Simulation summary

crystal & system & method & closest intermolecular Cl···C contact [Å] \\
\hline
solid-state Ti(C$_{7}$H$_{13}$BN)Cl$_{3}$ & molecular crystal, space group P21, 2 formula units per primitive cell & rev-vdW-DF2 & 3.41 \\